Calculated properties

Calculations on SrLa$_{5}$Au$_{6}$ (Cmmm) with GGA-PBEsol yield an elastic Debye temperature of 157.8 K.
With GGA-PBEsol, we obtain for the (001) surface of Ta2WGe3Si3 (C2) (6.6 Å film) a density of states within about 0.2 eV of the Fermi level of 0.734 states/eV per atom.
With GGA-PBEsol, we obtain for Bi replacing Ca in hydrophilite (CaCl$_{2}$) (1/8 substitution) (remark: doubtful) a lattice constant a of 6.309 Å, a lattice constant b of 6.333 Å and a change in volume per atom of 2.447 %.
Calculations on TaTi$_{2}$Si$_{3}$ (P2/m) with r²SCAN yield a volume of 15 Å³/atom.
With r²SCAN, we obtain for the HfSb$_{2}$(101) surface (I4/mcm) (11.3 Å thick) a mean distance to the nearest neighbour of 2.890 Å, a distance between the film's outermost nuclei of 10.42 Å and a shortest distance between two atoms of 2.823 Å.
Calculations on Zr$_{4}$IrPtNi$_{2}$Ge$_{8}$ (Cm) with r²SCAN yield a calculated band gap of 0.0 eV.
Calculations on neutral Te on the Ta site in K$_{3}$TaSeTe$_{3}$ (R3m) (simulation box of 32 atoms) with vdW-DF-cx (remark: doubtful: the moment doesn't fit the electron count, so bands are partly filled on this k-mesh) yield a calculated widest gap near the Fermi level of 1.097 eV and a calculated gap between filled and empty levels of 0.000 eV.
With r2SCAN+rVV10, we obtain for MgY$_{2}$GeO$_{6}$ (R-3) a mean electron mass of 2.41 m_e.
Calculations on the KTlS(100) surface (P2$_{1}$/m) (16.7 Å thick) with r2SCAN+SOC yield an ionization energy of 3.5 eV.
With GGA-PBEsol, we obtain for neutral Cu on the Hf site (8-fold site) in Hf$_{5}$Cu$_{3}$ (P4/mmm) (Hf-rich case, periodic cell with 32 atoms) a defect formation energy of 1.0 eV.
Calculations on CaMg2S3 (Immm) with DFT-LDA yield a hole mass (harmonic mean over directions) of 0.511 m_e.
Calculations on Ti$_{3}$AuAl$_{2}$ (P4/mmm) with MACE-MPA-0 (machine-learned potential) yield a bulk modulus of 133 GPa.
Calculations on a nanosheet of ordered Hf$_{0.5}$Zr$_{0.5}$SSe (Cm) (3-layer slab) with r2SCAN+D3(BJ) (remark: doubtful) yield a mean electron mass of 0.50 m_e.
With r²SCAN, we obtain for the point defect Cd_Ni in hexagonal perovskite barium nickel trioxide (substitution level 1/6) a substitution energy of 3.5 eV.
Calculations on As replacing Te (site 1 of 2) in LaYCu$_{2}$O$_{2}$Te$_{2}$ (P4mm) (1/8 substitution) with HSE (remark: doubtful: it includes the strain energy of another functional's geometry) yield a substitution energy of 1.0 eV.
Calculations on Pd replacing Co (site 4 of 7) in Co$_{7}$NiCu$_{4}$ (P3m1) (Pd doping level: 14.3%) with GGA-PBEsol yield a density of states within about 0.4 eV of the Fermi level of 0.792 states/eV per atom, a spin polarisation near the Fermi level of -45.09 %, a net spin moment of the cell of 10.4 μB and a largest spin moment on one atom of 1.769 μB.
With r2SCAN+rVV10, we obtain for alpha-Sr$_{2}$CrO$_{4}$ (I4/mmm) a net moment of 0.3 μB/atom.
Calculations on Ba$_{9}$In$_{4}$ (P-1) with r²SCAN yield a density of states within about 0.4 eV of the Fermi level of 1.112 states/eV per atom.
Calculations on a neutral In vacancy (site 3 of 5) in In5GaP4Sb2 (P3m1) (36-atom cell) with r2SCAN+D3(BJ) (remark: doubtful) yield a net spin moment of the cell of 0.333 μB and a largest spin moment on one atom of 0.037 μB.
Calculations on the BaOsF$_{6}$(11-20) surface (R-3) (7.5 Å thick) with r2SCAN+D3(BJ)-ATM (remark: doubtful: it includes the strain energy of another functional's geometry) yield a surface energy of 0.3 J/m2.
Calculations on the Ca$_{2}$MgAsSb(100) surface (Cmc2$_{1}$) (4.4 Å thick) with r2SCAN+D3(BJ) yield an ionization energy of 3.6 eV.
Calculations on MgV4O10 (Amm2) with HSE yield a largest spin moment on one atom of 0.773 μB.
With GGA-PBEsol, we obtain for YVN$_{2}$ (P6$_{3}$/mmc) an elastic constant C44 of 155.5 GPa, a Poisson's ratio (Hill average) of 0.233, a longitudinal speed of sound in a polycrystal of 8.249 km/s, a transverse speed of sound in a polycrystal of 4.865 km/s and an elastic Debye temperature of 724.9 K.
With DFT-LDA, we obtain for K$_{2}$HF (R-3m) a hole mass (harmonic mean over directions) of 3.319 m_e.